- BaSr2Ca4 [P3m1]: r²SCAN lattice constant a 4.102 Å, lattice constant c 23.83 Å, density 2.261 g/cm³, mean distance to the nearest neighbour 4.060 Å, shortest distance between two atoms 3.956 Å
- In5GaS8 [I-4, no. 82], neutral S vacancy (next to 4 In), 28 atoms/cell: PBEsol mean outward shift of the defect site's first shell of neighbours -0.388 Å, largest shift of a host atom 0.853 Å
- GaAlAs2 [P3m1, no. 156], neutral Al vacancy (site 2 of 3), 36 atoms/cell: optB88-vdW theoretical gap between filled and empty levels 0.000 eV
- PtZn3 [Pmmn, no. 59], (100) slab, slab thickness = 4.4 Å: HSE06 theoretical band gap 0.0 eV
- Fr2RbLuF6 [Fm-3m, no. 225], (110) slab, slab thickness = 10.2 Å: HSE06 electron affinity 1.6 eV
- Ba2NbN3 [C2/c, no. 15], (001) slab, slab thickness = 6.6 Å: r²SCAN+D3(BJ) ionization potential 3.5 eV
- SrCuO4 [P-1, no. 2]: HLE16 (remark: doubtful) mean electron mass 3.08 electron masses
- Sc4Pt2PdCu [R-3m]: r²SCAN lattice constant a 4.627 Å, lattice constant c 22.69 Å
- TaNb2AsP2 [Imm2, no. 44], neutral Ta vacancy (next to 6 P), 48-atom simulation cell, with respect to the elemental phases: SevenNet-0+D3(BJ) (machine-learned potential) defect formation energy 2.6 eV
- Na2Cu2ZrS4 [C2/m], (010) surface, 3.7 Å film: PBEsol surface energy 0.4 J/m²
- CoCu5Al4 [C2/m, no. 12]: PET-OMat-S (machine-learned potential) volume 14 Å³ per atom
- Mg2TiAu3 [P4/mmm, no. 123], (101) slab, slab thickness = 6.0 Å: LDA (remark: doubtful) density of states within about 0.2 eV of the Fermi level 0.646 states/eV per atom, spin polarisation near the Fermi level -1.52 %
- Ti4IrRh [P4/mmm, no. 123], neutral Ti vacancy (next to 1 Ir, 4 Rh and 9 Ti), 24 atoms/cell: PBEsol density of states within about 0.4 eV of the Fermi level 0.837 states/eV per atom
- VFe4Al3 [P4/mmm], In substituting for Al (site 2 of 2), 1 in 12: PBEsol density of states within about 0.4 eV of the Fermi level 0.825 states/eV per atom, largest spin moment on one atom 0.868 μB
- Sr2FeAuO6 [R-3, no. 148], Ca on the Sr site, sublattice concentration 1/6: PBEsol (remark: not the ground state; doubtful: the moment doesn't fit the electron count, so bands are partly filled on this k-mesh) density of states within about 0.4 eV of the Fermi level 0.270 states/eV per atom, spin polarisation near the Fermi level -10.75 %, net spin moment of the cell 10.69 μB, largest spin moment on one atom 2.696 μB
- Sr2CaBN3 [P4/mmm, no. 123], (110) slab, slab thickness = 13.0 Å: SCAN+rVV10 ionization potential 2.7 eV
- Ni4Zn [R-3m, no. 166], (10-11) slab, slab thickness = 6.5 Å: HSE06 (remark: doubtful: the cells may be in different spin or electronic states, so their differences needn't come from the stated change) work function 4.2 eV
- Hf2TiSiO8 [Cmm2, no. 35], neutral O vacancy (site 2 of 4), 24-atom simulation cell, with respect to the elemental phases: r²SCAN (remark: doubtful: a missing or small moment may come from starting with too little spin, or none) defect formation energy 6.3 eV
- SrPdTe [I41md, no. 109], (110) slab, slab thickness = 14.1 Å: optB88-vdW electron affinity 3.4 eV
- Nb2CSb [R-3m], (11-20) surface, 6.5 Å film: PET-MAD-S 1.6 (machine-learned potential) surface energy 1.9 J/m²
- Pb2TeO5 [C2/m, no. 12]: PBEsol hole mass (harmonic mean over directions) 1.367 m_e, shear modulus (Hill average) 13.35 GPa, Young's modulus (Hill average) 35.70 GPa, highest zone-centre vibration of the computed cell 748.7 cm⁻¹, Poisson's ratio (Hill average) 0.338, longitudinal speed of sound in a polycrystal 2.700 km/s
- Ti6C3O2 [C2/m], (110) surface, 8.7 Å film: r²SCAN surface energy 2.8 J/m²
- AgCu2Sn4 [R-3m, no. 166]: PET-MAD-S 1.6 (machine-learned potential) (remark: without LO-TO splitting) top optical phonon 168 cm⁻¹
- MgCdS2 [Pna21, no. 33]: LDA theoretical band gap 2.0 eV